At the HSE06 ΔSCF on r²SCAN+rVV10 geometries level, a surface Zn atom (bonded to 3 O, and to Cl of the adsorbate; level with the adsorbate-free surface's top heavy atom) beside reacted SiMe3Cl (split into C3H9Si (on O) and Cl (on Zn)) on wurtzite (B4) ZnO with a bare (10-10) surface (adsorbed at a surface density of 0.75 × 10¹⁴ per cm²) (remark: its lab check passed, but had no case like this; other products may be lower) shows a XPS chemical shift of Zn 2p3/2 from the substrate component of 0.30 eV.